Calculated properties

| compound | system | functional | remark | result |
|---|---|---|---|---|
| rs-GaN with 25 cation% Be and 25 cation% Si | stress-free, one quasi-random Ga24Be12Si12N48 cell | DFT-PBEsol | the same calculation in HSE06 missed its lab check | computed band gap (counting any defect levels) 1.89 eV |
| the reaction (CH3)3CNH2* → CH3C(CH2)(CH3)NH2* + H* on Mo(110) precovered with 2.9 (CH3)3CN per nm² | 1.75 nm² cell | rev-vdW-DF2 | this method missed its lab check on clean surfaces' barriers; the clean surface's cell may differ in width | TS energy shift, covered minus clean surface, gas-referenced 1.08 eV |
| In-Ga-O in the amorphous phase (In:Ga at. ratio 1:1) | O atom (bonded to 3 In and 1 Ga; 3.34 Å from the defect) at an O vacancy holding one H (charge +1; as H on metal; the missing O was bonded to 3 In and 1 Ga; nearest metals In at 2.0 Å, In at 2.1 Å, Ga at 2.4 Å, In at 2.6 Å and In at 3.8 Å) | DFT-r2SCAN | such values missed their lab check; a learned potential made the glass; the sign means little, as η is near 1 | C_Q(¹⁷O) 2.46 MHz; asymmetry parameter η of the electric field gradient tensor 0.99 |
| reaction Ir(CH2CHCHCH2)(Cp)* → Ir(CH2CHCHCH)(Cp)* + H* on Ir(100) | - | RPBE//rev-vdW-DF2 | this method puts whole depositions too far uphill | reaction energy at infinite separation of the adsorbed species -3.15 eV |